DFT results

formula, symmetry, system, theory, result
bismuth niobate, C2/c, -, TASK, median optical transition energy 7.570 eV
NaLi2AcP2, P-3m1, -0.8% uniaxial strain along [0001], r²SCAN, median optical transition energy 4.377 eV
Sr2Ca2Bi2Se, I4/mmm, at 4 GPa, r2SCAN+rVV10, median optical transition energy 3.304 eV
TiZr2S5Se, Cm, -2.25% biaxial strain in the (001) plane, r2SCAN+rVV10, median optical transition energy 3.078 eV; E(ε) − E(0) 6.641 meV/atom; mean in-plane normal stress in the tension-positive convention -2.175 GPa
Sr2Li2STeF2, P4mm, -, HSE06+BSE, median optical transition energy 6.015 eV
Ge2ZrSnO6, P4/mmm, -, PBEsol, median optical transition energy 4.468 eV
Ba3Ga3Si2SbO14, P321, -, TASK, median optical transition energy 13.10 eV
PtZr2S3Se3, R3, on the lattice of HfZr2S3Se3, rev-vdW-DF2, median optical transition energy 2.514 eV
AuBSe2, I-42d, -, MVS, median optical transition energy 5.158 eV
K2CAs2, I4/mmm, -, HSE06+BSE, median optical transition energy 3.486 eV
HfGeO4, C2/m, on the lattice of TiGeO4, PBEsol, median optical transition energy 9.938 eV
P4Se2S3, C2/c, -, r2SCAN-L, median optical transition energy 4.096 eV
epsilon-molybdenum trioxide, -, -, r2SCAN+rVV10, median optical transition energy 5.894 eV
AlBiSe, Pnma, -, PBEsol+D3, median optical transition energy 3.350 eV
β-silver aluminate, -, +0.5% biaxial strain in the (001) plane, r²SCAN, median optical transition energy 8.401 eV; E(ε) − E(0) 0.201 meV/atom; mean in-plane normal stress in the tension-positive convention 0.695 GPa
BaCaNH, P63mc, -, WC, median optical transition energy 4.205 eV
stannite copper zinc germanium sulfide, -, -, r²SCAN, median optical transition energy 5.113 eV
CaTiP2O8, C2/m, -, mTASK, median optical transition energy 11.84 eV
selenium dioxide, P4_2/mbc, -, GAM, median optical transition energy 6.675 eV
Sr3Ga3Si2SbO14, P321, -, r²SCAN, median optical transition energy 11.25 eV
thallium cadmium fluoride, Pm-3m, -, PBEsol, median optical transition energy 7.542 eV
ordered Cs0.5K0.5CuC2, P4/mmm, on the lattice of KRbCu2C4, PBEsol, median optical transition energy 4.136 eV
PtN2O2, R-3m, -, r2SCAN+D3(BJ), median optical transition energy 5.435 eV
ordered Cd0.75Hg0.25S, R3m, +3% biaxial strain in the (11-20) plane, PBEsol, median optical transition energy 4.009 eV; E(ε) − E(0) 11.93 meV/atom; mean in-plane normal stress in the tension-positive convention 2.683 GPa
Cd2Pb3S3Se2, R-3m, on the lattice of Mg2Pb3S3Se2, PBEsol, median optical transition energy 3.023 eV
bismuth selenobromide, P2_1/m, -, MVS, median optical transition energy 5.043 eV
cubic antiperovskite Ca3GeO, Pm-3m, at 1 GPa, r2SCAN-L, median optical transition energy 2.224 eV
normal spinel magnesium aluminate, -, -1.5% uniaxial strain along [111], r²SCAN, median optical transition energy 13.99 eV; E(ε) − E(0) 2.589 meV/atom; longitudinal stress in uniaxial tension (+) or compression (−) -5.632 GPa
ordered AlSb0.5P0.5, I-42d, at 2 GPa, TASK, median optical transition energy 5.507 eV
ST12 silicon, -, -, mBJ, median optical transition energy 3.440 eV
ordered CsAl0.5Ga0.5C2O6, P-1, +2% uniaxial strain along [100], rMGGAC, median optical transition energy 13.98 eV
ordered Mg2Zn0.5Hg0.5As2, P3m1, "-4.5% uniaxial strain along [0001], other dimensions held", PBEsol, median optical transition energy 3.009 eV; E(ε) − E(0) 14.66 meV/atom; longitudinal stress in uniaxial tension (+) or compression (−) -5.079 GPa